| Compound | Space group | System | Method | Lattice constant a [Å] | Lattice constant b [Å] | Mean distance from the doped site to its 3 nearest neighbours [Å] | Change in volume per atom [%] |
|---|---|---|---|---|---|---|---|
| ordered W0.5Mo0.5STe | Pm, monoclinic | Sb_S (site 4 of 4), 25% Sb | PBE+D3(BJ) | 6.265 | 3.267 | 2.729 | 1.210 |